Computed values

crystal, system, functional, remark, harmonic Gibbs free energy of adsorption at 10 Pa and 200 °C [eV], harmonic Gibbs free energy of adsorption at 10 Pa and 300 °C [eV], harmonic Gibbs free energy of adsorption at 10 Pa and 400 °C [eV]
CF2O/Rh(100) adsorption system, -, rev-vdW-DF2, "this method missed its lab check on binding energies; some starts fell apart, so it may be short-lived", 0.52, 0.78, 1.04
Al(iPr-amd)(C2H5)2 fragment adsorbed on Al-terminated NiAl(100), "iPr-amd: N,N'-diisopropylacetamidinate", optB88-vdW//rev-vdW-DF2, the same calculation in rev-vdW-DF2 missed its lab check on binding energies; a bond is so stretched that an adsorbate may be little more than its pieces, -0.55, -0.18, 0.19